DFT results

Task: estimate the r2SCAN+rVV10 with HSE06 band edges result for I4/mmm MoSi2(001) on Pnma LaBO3(101) (remark: this method failed a lab check: a barrier's change between two metals on one substrate).
Answer: ΦBn 2.66 eV and ΦBp 4.07 eV

Task: estimate the r2SCAN with hybrid band edges result for an amorphous Hf₀.₈Si₀.₂O₂ gate dielectric on Si₃Ge (remark: a learned potential made the glass; this method failed its lab check).
Answer: conduction-band edge of Hf₀.₈Si₀.₂O₂ above that of Si₃Ge 2.032 eV and valence-band edge of Si₃Ge above that of Hf₀.₈Si₀.₂O₂ 3.651 eV

Q: What does r2SCAN with HSE06 band edges give for a V₃Sb/Si(100) Schottky junction (remark: this method failed its lab check)?
A: The ΦBn is 0.62 eV and the ΦBp is 0.50 eV.

Task: estimate the r2SCAN with hybrid band edges result for an amorphous B₀.₆Tm₀.₄O₁.₅ gate dielectric on 4H-SiC (remark: a learned potential made the glass; this method failed a lab check: barrier for electrons; 4f levels left out).
Answer: conduction-band edge of B₀.₆Tm₀.₄O₁.₅ above that of 4H-SiC 1.616 eV

Task: estimate the r2SCAN with HSE06 band edges result for a MoSi₂/4H-SiC(0001) Schottky junction (remark: this method failed its lab check).
Answer: ΦBn 1.55 eV and ΦBp 1.58 eV
When MoSi2 on SiC (6H) is measured, the Schottky barrier for electrons is 1 eV ((000-1) face, n-type, C-face, as-deposited contact).

Task: estimate the r2SCAN+rVV10 with HSE06 band edges result for cubic K(110) on a cubic HfPdSn(110) substrate (remark: this method failed a lab check: a barrier's change between two metals on one substrate).
Answer: ΦBn 0.30 eV and ΦBp 0.28 eV

Q: What does r2SCAN+rVV10 with HSE06 band edges give for cubic Th(100) on an orthorhombic Ca₃VN₃(100) substrate (remark: this method failed a lab check: a barrier's change between two metals on one substrate)?
A: The ΦBn is 0.72 eV and the ΦBp is 1.18 eV.

Q: What does r2SCAN+rVV10 with HSE06 band edges give for tetragonal TiAlN₂(001) [rock salt (100)] on a rhombohedral InGaZnO₄(112̄0) substrate (remark: this method failed a lab check: a barrier's change between two metals on one substrate)?
A: The ΦBn is -0.21 eV and the ΦBp is 3.20 eV.

Q: What does r2SCAN+rVV10 with HSE06 band edges give for the monolayer PdSe₂/NiTe₂ interface (remark: this method failed a lab check: a barrier's change between two contacts, against spectra)?
A: The ΦBn is 0.942 eV and the ΦBp is 1.303 eV.

Task: estimate the r2SCAN with HSE06 band edges result for a Mo₃Si/Si(100) Schottky junction, with W segregation (remark: this method failed its lab check).
Answer: ΦBn 0.55 eV and ΦBp 0.57 eV

Task: estimate the r2SCAN+rVV10 with HSE06 band edges result for cubic Fe(110) on an orthorhombic LaOS(111) substrate (remark: this method failed a lab check: a barrier's change between two metals on one substrate).
Answer: ΦBn 1.61 eV and ΦBp 0.90 eV

Q: What does r2SCAN+rVV10 with HSE06 band edges give for hexagonal ScB₂(101̄1) on a tetragonal FeGa₃(101) substrate (remark: this method failed a lab check: a barrier's change between two metals on one substrate)?
A: The ΦBn is 0.19 eV and the ΦBp is 0.73 eV.

Q: What does r2SCAN+rVV10 with HSE06 band edges give for tetragonal CoPt(001) on a tetragonal Cu₂CdGeTe₄(001) substrate (remark: this method failed a lab check: a barrier's change between two metals on one substrate)?
A: The ΦBn is -0.04 eV and the ΦBp is 0.56 eV.

Q: What does r2SCAN+rVV10 with HSE06 band edges give for W(110) deposited on InTaO₄(010)?
A: The ΦBn is 1.00 eV.

Task: estimate the r2SCAN+rVV10 with HSE06 band edges result for hexagonal Zr₂InN(0001) on a tetragonal InGaAs₂(112) [zincblende (110)] substrate (remark: this method failed a lab check: a barrier's change between two metals on one substrate).
Answer: ΦBn -0.31 eV and ΦBp 0.87 eV

Task: estimate the r2SCAN with HSE06 band edges result for a CaSi/Si(100) Schottky junction, with La segregation (remark: this method failed its lab check).
Answer: ΦBn 0.39 eV and ΦBp 0.73 eV